{"formula": "monoclinic Ca5P8", "sg": "C2/m, #12", "xc": "r2SCAN meta-GGA", "elastic constant (C46) [GPa]": 11.2}
{"formula": "Ta2CrRh", "sg": "P4/mmm", "xc": "r2SCAN meta-GGA", "elastic constant (C11) [GPa]": 339, "elastic constant (C12) [GPa]": 198, "elastic constant (C13) [GPa]": 195, "elastic constant (C33) [GPa]": 363, "elastic constant (C44) [GPa]": 77.7, "elastic constant (C66) [GPa]": 68.9}
{"formula": "trigonal Ag6F14Zn3", "sg": "P3, #143", "xc": "r2SCAN meta-GGA", "elastic constant (C15) [GPa]": 2.4}
{"formula": "monoclinic potassium nitrite", "sg": "P21/c, #14", "xc": "r2SCAN meta-GGA", "elastic constant (C46) [GPa]": -0.6}
{"formula": "tetragonal AlMn2", "sg": "I4/mmm, #139", "xc": "r2SCAN meta-GGA", "elastic constant (C11) [GPa]": 178, "elastic constant (C12) [GPa]": 29.4, "elastic constant (C13) [GPa]": 60.0, "elastic constant (C33) [GPa]": 127, "elastic constant (C44) [GPa]": 107, "elastic constant (C66) [GPa]": 86.3}
{"formula": "monoclinic F4H6N2Si", "sg": "P21/c, #14", "xc": "r2SCAN+rVV10", "elastic constant (C46) [GPa]": -6.0}
{"formula": "monoclinic AlCSiY2", "sg": "P21/m, #11", "xc": "r2SCAN meta-GGA", "elastic constant (C46) [GPa]": 7.9}
{"formula": "monoclinic HLuOSe", "sg": "P21/m, #11", "xc": "r2SCAN meta-GGA", "elastic constant (C44) [GPa]": 30.6, "elastic constant (C55) [GPa]": 36.5, "elastic constant (C66) [GPa]": 28.5, "elastic constant (C15) [GPa]": 3.6, "elastic constant (C25) [GPa]": 7.7, "elastic constant (C35) [GPa]": -3.2}
{"formula": "monoclinic Fe2Sb3Se", "sg": "Pm, #6", "xc": "r2SCAN meta-GGA", "elastic constant (C11) [GPa]": 139, "elastic constant (C12) [GPa]": 56.5, "elastic constant (C13) [GPa]": 28.2, "elastic constant (C22) [GPa]": 76.0, "elastic constant (C23) [GPa]": 14.8, "elastic constant (C33) [GPa]": 186}
{"formula": "orthorhombic AgAlS4Sn", "sg": "Imma, #74", "xc": "r2SCAN meta-GGA", "elastic constant (C44) [GPa]": 44.8, "elastic constant (C55) [GPa]": 43.5, "elastic constant (C66) [GPa]": 16.3}
{"formula": "triclinic C16H32O4", "sg": "P-1, #2", "xc": "r2SCAN+rVV10", "elastic constant (C24) [GPa]": 0.3, "elastic constant (C25) [GPa]": -1.9, "elastic constant (C26) [GPa]": -2.1, "elastic constant (C34) [GPa]": 0.3, "elastic constant (C35) [GPa]": -2.8, "elastic constant (C36) [GPa]": 0.3}
{"formula": "rhombohedral CaO6Sc2Zr", "sg": "R3, #146", "xc": "r2SCAN meta-GGA", "elastic constant (C15) [GPa]": 7.7}
{"formula": "baghdadite (Ca3O9Si2Zr)", "xc": "r2SCAN meta-GGA", "elastic constant (C46) [GPa]": -0.1}
{"formula": "monoclinic Cu3O12Ta2Ti2", "sg": "C2/m, #12", "xc": "r2SCAN meta-GGA", "elastic constant (C44) [GPa]": 91.2, "elastic constant (C55) [GPa]": 160, "elastic constant (C66) [GPa]": 90.3, "elastic constant (C15) [GPa]": 1.7, "elastic constant (C25) [GPa]": 0.3, "elastic constant (C35) [GPa]": -3.3}
{"formula": "tetragonal Al2PSb", "sg": "I-42d, #122", "xc": "r2SCAN+rVV10", "elastic constant (C11) [GPa]": 110, "elastic constant (C12) [GPa]": 53.3, "elastic constant (C13) [GPa]": 54.4, "elastic constant (C33) [GPa]": 109, "elastic constant (C44) [GPa]": 52.9, "elastic constant (C66) [GPa]": 52.1}
{"formula": "orthorhombic Cu2IrZr3", "sg": "Cmmm, #65", "xc": "r2SCAN meta-GGA", "elastic constant (C44) [GPa]": 50.0, "elastic constant (C55) [GPa]": 61.1, "elastic constant (C66) [GPa]": 27.6}
{"formula": "orthorhombic O6TeY2", "sg": "P212121, #19", "xc": "r2SCAN meta-GGA", "elastic constant (C11) [GPa]": 245, "elastic constant (C12) [GPa]": 102, "elastic constant (C13) [GPa]": 106, "elastic constant (C22) [GPa]": 230, "elastic constant (C23) [GPa]": 85.7, "elastic constant (C33) [GPa]": 220}
{"formula": "NbSiSb", "sg": "P4/nmm", "xc": "r2SCAN meta-GGA", "elastic constant (C11) [GPa]": 265, "elastic constant (C12) [GPa]": 81.8, "elastic constant (C13) [GPa]": 78.8, "elastic constant (C33) [GPa]": 268, "elastic constant (C44) [GPa]": 109, "elastic constant (C66) [GPa]": 133}
{"formula": "monoclinic Co11CuO16", "sg": "P2/m, #10", "xc": "r2SCAN+U", "elastic constant (C46) [GPa]": 3.2}
{"formula": "monoclinic FeGaLa2O6", "sg": "P21/c, #14", "xc": "r2SCAN+U", "elastic constant (C11) [GPa]": 318, "elastic constant (C12) [GPa]": 120, "elastic constant (C13) [GPa]": 143, "elastic constant (C22) [GPa]": 264, "elastic constant (C23) [GPa]": 112, "elastic constant (C33) [GPa]": 276}
{"formula": "Sr3Mn2O6", "sg": "R-3c", "xc": "r2SCAN+U", "elastic constant (C11) [GPa]": 217, "elastic constant (C12) [GPa]": 79.2, "elastic constant (C13) [GPa]": 56.9, "elastic constant (C33) [GPa]": 273, "elastic constant (C44) [GPa]": 61.0, "elastic constant (C14) [GPa]": 1.1}
{"formula": "Ca2Rh4SnGe3", "sg": "P-4m2", "xc": "r2SCAN meta-GGA", "elastic constant (C11) [GPa]": 158, "elastic constant (C12) [GPa]": 99.0, "elastic constant (C13) [GPa]": 107, "elastic constant (C33) [GPa]": 164, "elastic constant (C44) [GPa]": 36.3, "elastic constant (C66) [GPa]": 55.1}
{"formula": "tetragonal CoPdTi4", "sg": "P4/mmm, #123", "xc": "r2SCAN meta-GGA", "elastic constant (C11) [GPa]": 243, "elastic constant (C12) [GPa]": 78.3, "elastic constant (C13) [GPa]": 124, "elastic constant (C33) [GPa]": 182, "elastic constant (C44) [GPa]": 88.7, "elastic constant (C66) [GPa]": 70.4}
{"formula": "orthorhombic B6Fe2Y", "sg": "Immm, #71", "xc": "r2SCAN meta-GGA", "elastic constant (C11) [GPa]": 435, "elastic constant (C12) [GPa]": 124, "elastic constant (C13) [GPa]": 78.5, "elastic constant (C22) [GPa]": 321, "elastic constant (C23) [GPa]": 132, "elastic constant (C33) [GPa]": 513}
{"formula": "La2NbPt3Si4", "sg": "P-4m2", "xc": "r2SCAN meta-GGA", "elastic constant (C11) [GPa]": 234, "elastic constant (C12) [GPa]": 97.7, "elastic constant (C13) [GPa]": 106, "elastic constant (C33) [GPa]": 216, "elastic constant (C44) [GPa]": 66.5, "elastic constant (C66) [GPa]": 47.7}
{"formula": "tetragonal Ga5LaPd", "sg": "P4/mmm, #123", "xc": "r2SCAN meta-GGA", "elastic constant (C11) [GPa]": 151, "elastic constant (C12) [GPa]": 32.5, "elastic constant (C13) [GPa]": 47.7, "elastic constant (C33) [GPa]": 148, "elastic constant (C44) [GPa]": 38.0, "elastic constant (C66) [GPa]": 35.2}
{"formula": "triclinic calcium manganese diphosphate", "sg": "P-1, #2", "xc": "r2SCAN+U", "elastic constant (C45) [GPa]": -4.4, "elastic constant (C46) [GPa]": 7.5, "elastic constant (C56) [GPa]": 1.8}
{"formula": "Zr6GaSn2", "sg": "P-62m", "xc": "r2SCAN meta-GGA", "elastic constant (C11) [GPa]": 204, "elastic constant (C12) [GPa]": 74.0, "elastic constant (C13) [GPa]": 79.2, "elastic constant (C33) [GPa]": 155, "elastic constant (C44) [GPa]": 75.2}
{"formula": "hexagonal indium metal", "sg": "P63/mmc, #194", "xc": "r2SCAN meta-GGA", "elastic constant (C11) [GPa]": 49.6, "elastic constant (C12) [GPa]": 42.9, "elastic constant (C13) [GPa]": 35.6, "elastic constant (C33) [GPa]": 50.2, "elastic constant (C44) [GPa]": 2.8}
{"formula": "triclinic C26H32Cl2N4NiO2", "sg": "P-1, #2", "xc": "r2SCAN+rVV10", "elastic constant (C44) [GPa]": 10.3, "elastic constant (C55) [GPa]": 8.5, "elastic constant (C66) [GPa]": 7.1, "elastic constant (C14) [GPa]": 2.3, "elastic constant (C15) [GPa]": 3.3, "elastic constant (C16) [GPa]": 4.5}
{"formula": "NiCoS4", "sg": "P21/c", "xc": "r2SCAN meta-GGA", "elastic constant (C44) [GPa]": 73.1, "elastic constant (C55) [GPa]": 75.0, "elastic constant (C66) [GPa]": 74.9, "elastic constant (C15) [GPa]": -0.4, "elastic constant (C25) [GPa]": -4.9, "elastic constant (C35) [GPa]": 7.3}
{"formula": "hexagonal Ga3InTe4", "sg": "P63mc, #186", "xc": "r2SCAN+rVV10", "elastic constant (C11) [GPa]": 72.9, "elastic constant (C12) [GPa]": 20.0, "elastic constant (C13) [GPa]": 9.4, "elastic constant (C33) [GPa]": 29.1, "elastic constant (C44) [GPa]": 9.2}